Calculated properties

Formula  Symmetry  Case  Method  Result
Cd2SSe  R3m  -  PBEsol  unit cell dimension a 4.201 Å; unit-cell edge length c 20.62 Å; ρ 5.310 g/cm³; mean nearest-neighbor separation 2.546 Å
InGaAlAs3  P3m1  -  PBE  ΔE_f -0.35 eV per atom
PbBr2  -  2D sheet  PBEsol  E_vac − E_CBM 4.27 eV
ScMn5Sn2C2  I4/mmm  +1.5% equibiaxial strain in (110)  MACE-MPA-0 (machine-learned potential)  cell volume per atom 13.6 Å3/atom